DFT results

Crystal	Space group	System	Method	Result
AgWF8	P21	-	r2SCAN+U	largest site-resolved magnetic moment 0.40 Bohr magnetons; net magnetization 0.00 T; E(lowest non-FM order) − E(FM) -49 meV per magnetic atom
TlLuMg3S5 (thallium lutetium magnesium sulfide)	P2/m	-	r2SCAN+rVV10	shear modulus 42 GPa; Young's modulus 103 GPa
Cu2CoGeS4	I-42m	-	DFT-PBE	net magnetic moment μ 0.00 μB/atom
α-boron suboxide	-	-	DFT-r2SCAN	theoretical energy band gap 2.13 eV
Cs2CuO2 (cesium copper oxide)	Ibam	-	r2SCAN+rVV10	density 5.33 g cm⁻³; energy of cohesion 3.37 eV atom⁻¹
Ba2MgCl6 (barium magnesium chloride)	P2_1/c	-	r2SCAN+rVV10	density 3.44 g cm⁻³; energy of cohesion 4.33 eV atom⁻¹
IMo2NbTe5	R3m	gap: HSE06, wavelength: 589, thickness: 500	r2SCAN+rVV10	theoretical Kane energy at the minimum direct band gap 0.01 eV
Cs2SbCl6	Fm-3m	no spin	r2SCAN+rVV10	ΔHf -1.70 eV atom⁻¹